Calculated properties

r2SCAN predicts that an ordered alloy with gallium at a site fraction x = 1/8 on the aluminum sublattice of AlN (aluminum nitride) (#186) (WZ structure, P3m1 Al₇GaN₈ cell, charge state q = 0) has an average lattice parameter a referred to the host unit cell of 3.114 angstrom, an average lattice parameter c referred to the host unit cell of 5.008 angstrom and a misfit volume per Ga solute atom with respect to the pure host of 2.1 Å^3.
RPBE predicts that an ordered alloy with Al on 1 of 6 Ga sites in GaN (P63mc) (wurtzite structure, neutral Ga5AlN6 cell of symmetry P31m) has an average lattice parameter a referred to the host unit cell of 3.227 angstrom and an average lattice parameter c referred to the host unit cell of 5.250 angstrom.
r2SCAN gives an ordered alloy with germanium at a site fraction x = 1/8 on the silicon sublattice of Si (#227) (Si₇Ge (P4̄3m), uncharged cell) an average lattice parameter a referred to the host unit cell of 5.465 angstrom and a misfit volume per Ge solute atom with respect to the pure host of 2.3 Å^3.